DFT results

| Formula | Symmetry | Functional | Total magnetic moment per atom [μ_B/atom] |
|---|---|---|---|
| monoclinic VAgTl₂S₄ | C2/c, monoclinic | r2SCAN+rVV10 | 0.0 |
| orthorhombic dicobalt nitride | Pnnm, orthorhombic | DFT (PBEsol) | 0.0 |
| tetragonal MnCd₃Se₄ | I4̄2m, tetragonal | r2SCAN meta-GGA | 0.0 |
| monoclinic AuCsBr₄ | C2/c, monoclinic | r2SCAN+rVV10 | 0.0 |
| cubic AlRuFeTa | F4̄3m, cubic | r2SCAN meta-GGA | 0.0 |
| orthorhombic Pd₃La₄As₄ | Imm2, orthorhombic | DFT (PBE) | 0.0 |
| Rb2MgZnP2 | Pmmn | DFT (PBE) | 0.0 |
| tetragonal BeLiP | P4/nmm, tetragonal | r2SCAN+rVV10 | 0.0 |